Simulation summary

With r2SCAN+rVV10, we obtain for a free-standing (001) slab of polar orthorhombic (Pca21) HfO$_{2}$ with 6 cation layers (3 adsorbed H$_{2}$O per face in a 26 Å² cell, negative face given 1 H⁺ taken from the positive face, polar direction c) (remark: not checked against measurements) a surface stress along the cell's 5.01 Å edge (positive if tensile) of -0.12 N/m, a surface stress perpendicular to the cell's 5.01 Å edge (positive if tensile) of -1.61 N/m and a magnitude of the shear surface stress along the cell's 5.01 Å edge of 0.48 N/m.